Computed values

S₄Sb₆Te₅ (No. 8), atomically thin sheet, 1L / r2SCAN+D3(BJ) / cleavage energy 0.30 J/m2
WMoSTe3 (P21/m), sheet, 2 layers / DFT (LDA) / cleavage energy 0.24 J/m2
Pd₃PtSe₈ (No. 12), atomically thin sheet, 1L / r2SCAN+D3(BJ) / cleavage energy 0.53 J/m2
S₃Sc₂ (No. 164), atomically thin sheet, 2-layer / MACE-MPA-0+D3(BJ) (machine-learned potential) / cleavage energy 0.33 J/m2
S₂V (No. 64), atomically thin sheet, 3-layer / rev-vdW-DF2 / cleavage energy 0.43 J/m2
Ga₅In₃S₄Se₄ (No. 6), atomically thin sheet, 1L / rVV10 / cleavage energy 0.31 J/m2
AuI (No. 12), atomically thin sheet, 1L / PBEsol+D3(BJ) / cleavage energy 0.40 J/m2
BiSbTe₃ (No. 31), atomically thin sheet, 2-layer / rVV10 / cleavage energy 0.46 J/m2